Computed values

Q: What does rev-vdW-DF2 give for O2PbZn (space group No. 99) (remark: doubtful)?
A: The effective mass of electrons is 0.76 m₀.

Q: What does GFN1-xTB (tight binding) give for AlGaInP3 (space group No. 156) (P3m1 ordering, 50% unlike pairs)?
A: The cell volume per atom is 23.1 A^3/atom.

Q: What does HSE06@PBE give for ordered WS0.75Se1.25 (space group No. 156) (ε_biax = +2% in the (0001) plane)?
A: The calculated Eg is 0.95 eV.

Q: What does r2SCAN+rVV10 give for ZrPtGe2Si2 (space group C2)?
A: The cell volume per atom is 16.4 A^3/atom.

Task: estimate the DFT (LDA) result for IrMoO5 (space group Amm2) (+2.4% biaxial strain in the (001) plane, other dimensions held).
Answer: DOS within ~0.2 eV of EF 0.304 states/eV per atom, E_strain 27.94 meV atom⁻¹ and mean in-plane stress σ∥ (positive = tensile) 13.63 GPa

Q: What does DFT (PBE) give for ordered Sn0.25Si0.75O2 (space group No. 44)?
A: The volumetric mass density is 4.986 g/cm^3, the average nearest-neighbor distance ⟨dNN⟩ is 1.803 Å, the unit-cell parameter a is 6.242 Å, the lattice constant b is 6.260 Å and the lattice constant c is 11.28 Å.

Task: estimate the MS2 result for BCTa4 (space group No. 125).
Answer: DOS within ~0.4 eV of EF 0.425 states/eV per atom

Task: estimate the DFT (LDA) result for CdMgO4Sn2 (space group No. 25) (at 6 GPa).
Answer: DOS within ~0.2 eV of EF 0.113 states/eV per atom